LDA run on GaAl5As3Sb3 [Pmm2], Se substituting for Sb (site 1 of 3), 1 in 6 (remark: doubtful: it includes the strain energy of another functional's geometry) finished: substitutional energy = -0.24 eV
GGA-PBEsol run on Ba2InTe4 [P21/m] finished: volume per atom = 36.7 Å³ per atom